First-principles data

Within r2SCAN+rVV10, monoclinic V₂NiS₆ (#12) is found to have a principal component of the electric field gradient at the nickel site of -6.87 ×10²¹ V/m², a Ni quadrupolar asymmetry parameter η_Q of 0.21, a size of the Ni NMR quadrupolar coupling C_Q of 26.9 MHz, a highest ν_NQR(Ni) of 13.5 MHz, a principal component of the electric field gradient at the vanadium site of 2.30 ×10²¹ V/m² and a V quadrupolar asymmetry parameter η_Q of 0.13.
Within DFT-r2SCAN, tetragonal Ir₅RuV₄ (#123) is found to have a principal component of the electric field gradient at the ruthenium site of -1.54 ×10²¹ V/m², a Ru quadrupolar asymmetry parameter η_Q of 0.00, a size of the Ru NMR quadrupolar coupling C_Q of 17.2 MHz and a highest ν_NQR(Ru) of 5.15 MHz.
Within r2SCAN+rVV10, rhombohedral ErCsS₂ (#166) is found to have a principal component of the electric field gradient at the cesium site of -18.8 ×10²¹ V/m², a Cs quadrupolar asymmetry parameter η_Q of 0.00, a size of the Cs NMR quadrupolar coupling C_Q of 1.56 MHz, a highest ν_NQR(Cs) of 0.335 MHz, a principal component of the electric field gradient at the sulfur site of -0.33 ×10²¹ V/m² and a S quadrupolar asymmetry parameter η_Q of 0.00.
Within r2SCAN+rVV10, orthorhombic TiOF₂ (titanium oxydifluoride) (#20) is found to have a principal component of the electric field gradient at the titanium site of -3.94 ×10²¹ V/m², a Ti quadrupolar asymmetry parameter η_Q of 0.51, a size of the Ti NMR quadrupolar coupling C_Q of 23.5 MHz and a highest ν_NQR(Ti) of 4.91 MHz.
Zn2Sn3O8 (C2/m) was studied in DFT-r2SCAN, where its principal component of the electric field gradient at the zinc site equals 2.31 ×10²¹ V/m², its Zn quadrupolar asymmetry parameter η_Q equals 0.45, its size of the Zn NMR quadrupolar coupling C_Q equals 6.83 MHz and its highest ν_NQR(Zn) equals 1.97 MHz.
Within r2SCAN+rVV10, monoclinic La₆CP₂Se₃ (#12) is found to have a principal component of the electric field gradient at the carbon site of -0.27 ×10²¹ V/m², a C quadrupolar asymmetry parameter η_Q of 0.93, a principal component of the electric field gradient at the phosphorus site of 0.48 ×10²¹ V/m² and a P quadrupolar asymmetry parameter η_Q of 0.11.
triclinic ThV₂O₇·2H₂O (#2) was studied in DFT-r2SCAN, where its principal component of the electric field gradient at the thorium site equals -26.5 ×10²¹ V/m², its Th quadrupolar asymmetry parameter η_Q equals 0.69, its size of the Th NMR quadrupolar coupling C_Q equals 1996 MHz and its highest ν_NQR(Th) equals 556 MHz.
Within r2SCAN+rVV10, triclinic RbH₃S₂ (#2) is found to have a principal component of the electric field gradient at the rubidium site of -2.62 ×10²¹ V/m², a Rb quadrupolar asymmetry parameter η_Q of 0.16, a size of the Rb NMR quadrupolar coupling C_Q of 8.45 MHz and a highest ν_NQR(Rb) of 4.24 MHz.
Within r2SCAN+rVV10, triclinic C₂₈H₁₆Cu₂FeN₁₂ (#2) is found to have a principal component of the electric field gradient at the iron site of 3.06 ×10²¹ V/m², a Fe quadrupolar asymmetry parameter η_Q of 0.87, a principal component of the electric field gradient at the copper site of 9.80 ×10²¹ V/m², a Cu quadrupolar asymmetry parameter η_Q of 0.67, a size of the Cu NMR quadrupolar coupling C_Q of 52.1 MHz and a highest ν_NQR(Cu) of 28.0 MHz.
Within r2SCAN+rVV10, trigonal Sn₂AgCs₃Cl₉ (#164) is found to have a principal component of the electric field gradient at the silver site of 1.09 ×10²¹ V/m², an Ag quadrupolar asymmetry parameter η_Q of 0.00, a principal component of the electric field gradient at the tin site of -1.05 ×10²¹ V/m² and a Sn quadrupolar asymmetry parameter η_Q of 0.00.
Within DFT-r2SCAN, tetragonal FeUGeN (#129) is found to have a principal component of the electric field gradient at the nitrogen site of 0.32 ×10²¹ V/m², a N quadrupolar asymmetry parameter η_Q of 0.00, a size of the N NMR quadrupolar coupling C_Q of 0.157 MHz and a highest ν_NQR(N) of 0.118 MHz.
Within DFT-r2SCAN, rhombohedral SnInRhBa (#160) is found to have a principal component of the electric field gradient at the barium site of -8.46 ×10²¹ V/m², a Ba quadrupolar asymmetry parameter η_Q of 0.00, a size of the Ba NMR quadrupolar coupling C_Q of 48.3 MHz, a highest ν_NQR(Ba) of 24.1 MHz, a principal component of the electric field gradient at the rhodium site of 6.48 ×10²¹ V/m² and a Rh quadrupolar asymmetry parameter η_Q of 0.00.
Within r2SCAN+rVV10, orthorhombic AgLaSrTeSe₂ (#63) is found to have a principal component of the electric field gradient at the silver site of 3.03 ×10²¹ V/m², an Ag quadrupolar asymmetry parameter η_Q of 0.11, a principal component of the electric field gradient at the strontium site of -3.31 ×10²¹ V/m², a Sr quadrupolar asymmetry parameter η_Q of 0.09, a size of the Sr NMR quadrupolar coupling C_Q of 24.4 MHz and a highest ν_NQR(Sr) of 4.06 MHz.
tetragonal Ru₂VY (#123) was studied in DFT-r2SCAN, where its principal component of the electric field gradient at the ruthenium site equals 2.59 ×10²¹ V/m², its Ru quadrupolar asymmetry parameter η_Q equals 0.00, its size of the Ru NMR quadrupolar coupling C_Q equals 28.8 MHz and its highest ν_NQR(Ru) equals 8.65 MHz.
PuSI (Pmmn) was studied in r2SCAN+rVV10, where its principal component of the electric field gradient at the sulfur site equals -0.46 ×10²¹ V/m², its S quadrupolar asymmetry parameter η_Q equals 0.56, its size of the S NMR quadrupolar coupling C_Q equals 0.764 MHz, its highest ν_NQR(S) equals 0.402 MHz, its principal component of the electric field gradient at the iodine site equals -8.96 ×10²¹ V/m² and its I quadrupolar asymmetry parameter η_Q equals 0.22.
LaCoRhAs2 (P4/nmm) was studied in DFT-r2SCAN, where its principal component of the electric field gradient at the lanthanum site equals -1.93 ×10²¹ V/m², its La quadrupolar asymmetry parameter η_Q equals 0.00, its size of the La NMR quadrupolar coupling C_Q equals 9.63 MHz, its highest ν_NQR(La) equals 2.06 MHz, its principal component of the electric field gradient at the cobalt site equals -3.83 ×10²¹ V/m² and its Co quadrupolar asymmetry parameter η_Q equals 0.00.